Computed values

DFT (PBE) run on MnBr2 (manganous bromide), two-dimensional crystal finished: highest spin magnetic moment among all atomic sites = 4.437 Bohr magnetons
r2SCAN meta-GGA run on Ag (metallic silver) finished: Poisson's ratio νH in the Hill approximation = 0.368, longitudinal wave speed cL in a polycrystal = 3.752 km s⁻¹, polycrystalline transverse sound velocity = 1.714 km s⁻¹, θD from the mean sound velocity = 222.4 K; vs lab value: Poisson's ratio = 0.367 (isotropic), longitudinal speed of sound = 3.6 km/s (approximate), transverse speed of sound = 1.61 km/s (isotropic), Debye temperature = 212 K (from elastic constants)